First-principles data

DFT-r2SCAN predicts that Y$_2$Hf$_3$ [No. 57] has a ΔE$_f$ of 0.04 eV/atom.
DFT-HSE06 gives FeSbO$_4$ [No. 113] a ΔE$_f$ of -1.55 eV/atom.
DFT-r2SCAN predicts that Ti4Os2O [Fd-3m] has a ΔE$_f$ of -1.18 eV/atom.
DFT-r2SCAN predicts that Ti$_2$TaW$_2$C$_5$ [No. 166] has a ΔE$_f$ of -0.54 eV/atom.
DFT-r2SCAN gives Cd$_4$In$_5$Ga$_3$S$_{16}$ [No. 166] a ΔE$_f$ of -0.77 eV/atom.
DFT-r2SCAN gives AgAu$_3$Sc$_4$O$_8$ [No. 194] a ΔE$_f$ of -2.46 eV/atom.
r2SCAN+rVV10 gives Cs$_7$CaTe$_5$F$_{23}$ [No. 2] a ΔE$_f$ of -2.62 eV/atom.
DFT-PBEsol gives Ta$_4$W$_4$InSe [No. 107] a ΔE$_f$ of -0.12 eV/atom.
r2SCAN+rVV10 predicts that RbSr2NF2 [P-3m1] has a ΔE$_f$ of -2.38 eV/atom.
DFT-r2SCAN gives Ti$_{20}$Si$_5$B$_{32}$ [No. 189] a ΔE$_f$ of -1.00 eV/atom.
DFT-r2SCAN predicts that Ta12C11Sb [P-3m1] has a ΔE$_f$ of -0.63 eV/atom.
r2SCAN+rVV10 predicts that NaAuSc6I12 [R-3] has a ΔE$_f$ of -1.32 eV/atom.
DFT-r2SCAN gives MnGaGe [P4/nmm] a ΔE$_f$ of -0.12 eV/atom.
DFT-r2SCAN gives ilmenite-type MgSnO3 [R-3] a ΔE$_f$ of -2.31 eV/atom.
DFT-r2SCAN gives Y2Co3Ru3B4 [P6/mmm] a ΔE$_f$ of -0.41 eV/atom.
DFT-r2SCAN gives Co6Sn2B [Fm-3m] a ΔE$_f$ of 0.09 eV/atom.